Computed values

We ran r²SCAN on a Li dopant on a Zn site next to an O vacancy in monoclinic indium gallium zinc oxide (space group P2/m, monoclinic) (Ga and Zn ordered in rows, charge -1, on the O site with 1 Zn at 1.98 Å and 3 In at 2.15 to 2.17 Å, atom: O with 2 Ga at 1.86 to 2.10 Å, 1 Li at 1.92 Å and 1 Zn at 1.95 Å, 1.9 Å from the defect) (remark: the vacancy's electrons may be shared out unevenly) and found that its O Bader charge q (ground state) is -1.34 e and its shift in the QTAIM atomic charge of O from its value in the defect-free crystal is -0.04 e.
We ran r²SCAN on r²SCAN+rVV10 geometries on a surface O atom (bonded to Si, and to Hf of the adsorbate; 0.4 Å below the adsorbate-free surface's top heavy atom) beside the adsorbed product of the step O-Hf(C5H5)(NMe2)2* + NH3 → O-Hf(C5H5)(NH2)(NMe2)* + HNMe2 (earlier: HfCp(NMe2)3 binds at O-H and loses NMe2 as HNMe2) on (101) face of alpha-cristobalite SiO2 carrying 4.9 hydroxyls per square nanometre as single silanols (adsorption density 0.61 nm⁻²) (remark: the product may have lower forms) and found that its ground-state q_Bader(O) is -1.47 e and its Q_Bader of O (final state, incl. core-hole charge) is -0.84 e.
When an O atom (in HO2; bonded to O, and to 2 Hf of the surface) of reacted H2O2 (split into HO2 (on Hf) and H (on O)) on clean (-111)-oriented monoclinic HfO2 surface (adsorption density 0.76 nm⁻²) is calculated with r²SCAN on r²SCAN+rVV10 geometries (remark: other products may be lower), the ground-state q_Bader(O) is -0.64 e.
When Ge on In's site next to Si on In's site in bixbyite In2O3 (space group Ia-3) (charge +2, on the In site with 6 O at 2.13 to 2.23 Å) is calculated with r²SCAN, the Bader effective charge of an individual O atom at a distance of 2.8 Å from the defect center is -1.27 e, the Bader effective charge of an individual In atom at a distance of 2.9 Å from the defect center is 1.94 e, the Bader effective charge of an individual O atom at a distance of 3.3 Å from the defect center is -1.49 e, the Bader effective charge of an individual O atom at a distance of 3.4 Å from the defect center is -1.27 e, the Bader effective charge of an individual O atom at a distance of 3.5 Å from the defect center is -1.30 e and the Bader effective charge of an individual In atom at a distance of 3.9 Å from the defect center is 1.94 e.
When a Ca dopant on a Zr site in m-zirconium(IV) oxide (charge state -2) is calculated with r²SCAN, the avg. Bader charge (2 O sites, 2.2 Å from defect center) is -1.29 e, the q_Bader(O) for one atom 2.3 Å from the defect center (lower of 2 distinct values at this distance) is -1.35 e, the Bader charge on a single O atom at 2.3 Å from the defect centre, the higher of 2 distinct values there is -1.29 e, the avg. Bader charge (3 O sites, 2.4 Å from defect center) is -1.35 e, the Bader effective charge of an individual Zr atom at a distance of 3.3 Å from the defect center is 2.64 e and the avg. Bader charge (4 Zr sites, 3.4 Å from defect center) is 2.65 e.
We ran r²SCAN on r²SCAN+rVV10 geometries on a surface O atom (bonded to 3 Al; accepting an H bond from O; 2.9 Å below the adsorbate-free surface's top heavy atom) beside intact adsorbed WF6 on amorphous Al2O3 with 7.2 OH per nm² (coverage 0.90 per nm²) (remark: one small patch, and a learned potential made the glass; the surface is metastable, as it has a lower form; a bond of the surface opens) and found that its ground-state q_Bader(O) is -1.63 e and its Q_Bader of O (final state, incl. core-hole charge) is -0.93 e.
When a N dopant on an O site next to H at an interstitial site in magnesium monoxide (charge state 0) is calculated with r²SCAN, the avg. Bader charge (3 O sites, 4.0 Å from defect center) is -1.67 e.
We ran r²SCAN on r²SCAN+rVV10 geometries on an O atom (bonded to C; O-C 1.16 Å; one of 2 alike) of intact adsorbed Ni(CO)4 on bare NiAl(110) (coverage 1.08 per nm²) (remark: partly dissociated, with a bond stretched by over 18%; at best metastable, as a reacted form is lower) and found that its ground-state q_Bader(O) is -1.15 e, its Q_Bader of O (final state, incl. core-hole charge) is -0.75 e and its gain in QTAIM electron population of the adsorbate due to the core hole (exaggerates the charge transfer) is 0.98.